Simulation summary

| Crystal | Symmetry | Method | Result |
|---|---|---|---|
| Fr2PtSe2 | Immm | r²SCAN+rVV10 | electron mass (along a) 0.60 m_e; electron mass (along b) 0.93 m_e; electron mass (along c) 2.3 m_e |
| Bi1 Ga1 O2 S1 | P4mm, No. 99 | r2SCAN | electron mass (in the ab plane) 0.30 m_e; electron mass (along c) 0.37 m_e |
| Cu2 Ga1 In1 O4 | P$\bar{3}$m1, No. 164 | r2SCAN | electron mass (in the ab plane) 0.49 m_e; electron mass (along c) 0.49 m_e |
| O9 V5 | P1, No. 1 | r²SCAN+U | electron mass (at 25° from the normal to the bc plane) 3.6 m_e; electron mass (at 20° from [1−11]) 5.5 m_e; electron mass (at 16° from b) 17 m_e |
| Br6 Mn2 Tl1 | P$\bar{3}$1m, No. 162 | r²SCAN+U+rVV10 | electron mass (in the ab plane) 0.66 m_e; electron mass (along c) 0.54 m_e |
| La1 Sb3 Zn3 | P6$_3$/mmc, No. 194 | r²SCAN+rVV10 | electron mass (in the ab plane) 0.42 m_e; electron mass (along c) 1.1 m_e |
| beta-triniobium octabromide | - | r²SCAN+rVV10 | electron mass (in the ab plane) 5.2 m_e; electron mass (along c) 33 m_e |
| Bi2 O8 Pd3 | C2/m, No. 12 | r2SCAN | electron mass (at 11° from the normal to the ab plane) 0.63 m_e; electron mass (at 11° from a) 1.2 m_e; electron mass (along b) 1.6 m_e |